DFT results

According to r2SCAN, an O atom (bonded to 2 In and 1 Zn; 2.98 Å from the defect) at an O vacancy holding one H (charge +1; as H on metal; the missing O was bonded to 2 In and 1 Zn; nearest metals In at 2.0 Å, Zn at 2.1 Å, In at 2.2 Å, In at 3.1 Å and Zn at 3.7 Å) in In-Zn-O in the amorphous phase (In:Zn at. ratio 1:1) (remark: such values missed their lab check; a learned potential made the glass; the sign means little, as η is near 1) has a nuclear quadrupole coupling constant C_Q of ¹⁷O of -4.62 MHz and an asymmetry parameter of the nuclear quadrupole interaction of 0.94.